{"compound": "YSbO₃", "space_group": "R3m", "method": "DFT-r2SCAN", "bulk modulus [GPa]": 71}
{"compound": "Mn6NiPt", "space_group": "P4/mmm", "method": "DFT-r2SCAN", "site moments (Ni) [μB]": 0.30, "site moments (Pt) [μB]": 0.13}
{"compound": "Y8CTe3S3", "space_group": "R-3m", "method": "r²SCAN+rVV10", "interband ε2 (3 eV)": 4.6, "interband ε2 (5 eV)": 6.1}
{"compound": "CsTlHfF₆", "space_group": "P312", "method": "DFT-r2SCAN", "field gradient Vzz (Cs) [×10²¹ V/m²]": 2.35, "field gradient's asymmetry (Cs)": 0.00, "quadrupole coupling size (Cs) [MHz]": 0.195, "highest NQR line (Cs) [MHz]": 0.042, "field gradient Vzz (Tl) [×10²¹ V/m²]": 9.00, "field gradient's asymmetry (Tl)": 0.00}
{"compound": "RbBiMnCl₆", "space_group": "P3̄1c", "method": "r²SCAN+U+rVV10", "effective density of valence states at 300 K [per cm³]": 9.3e+20, "distance to the next valence band of its spin [eV]": 0.00, "distance to the valence top of the other spin [eV]": 0.37}
{"compound": "Ba₂Zn₂Al", "space_group": "C2/m", "method": "DFT-r2SCAN", "wavelength (dip in reflectance) [nm]": 490, "reflectance (dip in reflectance) [%]": 45}
{"compound": "C₆H₁₀Cu₂N₂₀", "space_group": "P2₁/c", "method": "DFT-HSE06", "sizes of the largest moments within atomic spheres (Cu) [μB]": 0.69}
{"compound": "PbPu(HF2)2F4", "space_group": "C2/m", "method": "DFT-r2SCAN", "electron mass (along b) [m_e]": 15}
{"compound": "K₃Ac₂BiS₆", "space_group": "C2/m", "method": "r²SCAN+rVV10 shifted to the HSE06 gap", "refractive index at 589 nm (perpendicular to the ab plane)": 2.29, "refractive index at 589 nm (along a)": 2.45, "refractive index at 589 nm (along b)": 2.45}
{"compound": "Mg2Ni3In2", "space_group": "R3m", "method": "DFT-r2SCAN", "colour CIELAB (L*)": 75, "colour CIELAB (a*)": 7, "colour CIELAB (b*)": 10, "colour CIELAB (C*)": 13}
{"compound": "Fr₂Ni₃Se₄", "space_group": "Fmmm", "method": "r²SCAN+rVV10", "nearest neighbours (Ni–Se) [Å]": 2.32, "nearest neighbours (Fr–Se) [Å]": 3.62}
{"compound": "Cs3Fe2F9", "space_group": "P63/mmc", "method": "r²SCAN+U shifted to the HSE06 gap", "onset of direct absorption at 1 per μm [eV]": 6.09, "calculated onset above band gap [eV]": 0.78, "onset of direct absorption at 10 per μm [eV]": 6.15, "direct absorption at 589 nm [per μm]": 0.00, "efficiency of an ideal solar cell 0.5 μm thick by direct absorption [%]": 0.0}
{"compound": "Sc2AuZn3", "space_group": "Fmmm", "method": "DFT-r2SCAN", "interband ε2 (3 eV)": 8.2, "interband ε2 (5 eV)": 11}
{"compound": "C₁₃H₁₀N₂O₆S", "space_group": "P1̄", "method": "DFT-HSE06", "calculated least direct gap [eV]": 2.83, "calculated band gap with spin-orbit coupling [eV]": 2.83}
{"compound": "Y₅ScSb₆", "space_group": "C2/m", "method": "r²SCAN+rVV10", "elastic constant (C11) [GPa]": 117, "elastic constant (C12) [GPa]": 33.7, "elastic constant (C13) [GPa]": 47.4, "elastic constant (C22) [GPa]": 118, "elastic constant (C23) [GPa]": 47.6, "elastic constant (C33) [GPa]": 104}
{"compound": "Li₂S₂O₆·2H₂O", "space_group": "Pnma", "method": "DFT-HSE06", "calculated least direct gap [eV]": 7.40, "calculated band gap with spin-orbit coupling [eV]": 7.40}
{"compound": "Y2Mg3Zn3", "space_group": "R3m", "method": "DFT-r2SCAN", "interband ε2 (0.5 eV)": 24, "interband ε2 (0.75 eV)": 16, "interband ε2 (1 eV)": 24, "interband ε2 (1.25 eV)": 30, "interband ε2 (1.5 eV)": 21, "interband ε2 (2 eV)": 15}
{"compound": "high-temperature Ru₂Ge₃", "method": "DFT-r2SCAN", "gap slope with pressure [meV/GPa]": -6.4, "calculated gap slope with log volume [eV]": 1.14, "calculated least direct gap slope with log volume [eV]": 1.14, "hydrostatic bulk modulus [GPa]": 177}
{"compound": "K₂LiFeH₆", "space_group": "P3̄m1", "method": "DFT-r2SCAN", "volume [Å³/atom]": 13.1}
{"compound": "strontium selenate (SrSeO₄)", "space_group": "Cmcm", "observed": "SrSeO4 (P21/c): density 4.25 g/cm³", "method": "DFT-r2SCAN", "shear modulus [GPa]": 21.8, "Young's modulus [GPa]": 57.3, "Poisson ratio": 0.32, "density [g/cm³]": 4.03, "hydrostatic bulk modulus [GPa]": 51.7, "universal anisotropy index": 4.7}
{"compound": "TlGeVI6", "space_group": "P312", "method": "r²SCAN+U+rVV10", "energy above hull [meV/atom]": 74, "density [g/cm³]": 5.25, "formation energy with spin-orbit coupling [eV/atom]": -0.457}
{"compound": "Hf3Pd2Zn7", "space_group": "R-3m", "method": "DFT-r2SCAN", "states at the Fermi level [per eV per atom]": 0.53}
{"compound": "Ti₆NiIn₂", "space_group": "P6̄2m", "method": "DFT-r2SCAN", "magnetic moment [μB/atom]": 0.00}
{"compound": "BiZrO₄", "space_group": "Cmmm", "method": "DFT-r2SCAN", "electrons per atom (filled shells, O 2p)": 4.9, "band centre from the Fermi level (filled shells, O 2p) [eV]": -3.64}
{"compound": "yttrium(III) chloride (YCl₃)", "space_group": "C2/m", "method": "r²SCAN+rVV10 shifted to the HSE06 gap", "refractive index at long wavelengths": 1.73, "electronic permittivity": 2.98, "refractive index at 589 nm": 1.75, "birefringence at long wavelengths": 0.029, "birefringence at 589 nm": 0.032, "Abbe number": 38}
{"compound": "HfRhPtAu", "space_group": "I4̄m2", "method": "DFT-r2SCAN", "remark": "metallic, and in good metals electrons carry most of the heat", "bulk over shear modulus": 2.50, "longitudinal sound speed [km/s]": 4.40, "transverse sound speed [km/s]": 2.25, "mean sound speed [km/s]": 2.52, "Debye temperature [K]": 296, "minimum lattice thermal conductivity [W/(m K)]": 0.77}
{"compound": "Sr₆Pd₂Pt", "space_group": "Pnnm", "method": "DFT-r2SCAN", "field gradient Vzz (Pd) [×10²¹ V/m²]": -0.97, "field gradient's asymmetry (Pd)": 0.02, "quadrupole coupling size (Pd) [MHz]": 15.4, "highest NQR line (Pd) [MHz]": 4.63}
{"compound": "Rb₂K₂IrO₄", "space_group": "C2/m", "method": "DFT-r2SCAN", "electrons per atom (filled shells, O 2p)": 5.1, "band centre from the valence band top (filled shells, O 2p) [eV]": -2.90}
{"compound": "TlFe₂Cl₈", "space_group": "C2/m", "method": "r²SCAN+U+rVV10", "volume [Å³/atom]": 27.7}
{"compound": "CoPSe", "space_group": "Pbca", "method": "DFT-r2SCAN", "field gradient Vzz (Co) [×10²¹ V/m²]": -2.23, "field gradient's asymmetry (Co)": 0.28, "quadrupole coupling size (Co) [MHz]": 22.7, "highest NQR line (Co) [MHz]": 4.82, "field gradient Vzz (P) [×10²¹ V/m²]": 9.86, "field gradient's asymmetry (P)": 0.11}
{"compound": "Sc₄ZrIn", "space_group": "Pmmm", "method": "DFT-r2SCAN", "mean Bader basin volume (Sc) [Å³]": 16.3, "mean Bader basin volume (Zr) [Å³]": 39.5, "mean Bader basin volume (In) [Å³]": 37.0}
{"compound": "Mn₅Si", "space_group": "P4/mmm", "method": "DFT-r2SCAN", "volume [Å³/atom]": 13.0}